DFT results

When the (100) surface of Y2AlSi2 in Immm (12.2 Å film) is calculated with revPBE, the electronic density of states near the Fermi level (within about 0.2 eV) is 0.597 states/eV per atom.

When the orthorhombic V2B3(001) surface in #63 (slab thickness = 8.9 Å) is calculated with GGA-PBE, the electronic density of states near the Fermi level (within about 0.2 eV) is 0.449 states/eV per atom.